First-principles data

AlLa3O in Pm-3m | r2SCAN+rVV10 | mean La Bader volume 25.6 Å^3 | mean Al Bader volume 37.8 Å^3 | mean O Bader volume 11.9 Å^3
Pd4YLa in F-43m | r2SCAN meta-GGA | colour parameter L* 78 | CIELAB a* 3 | b* value 1 | CIE 1976 a,b chroma 4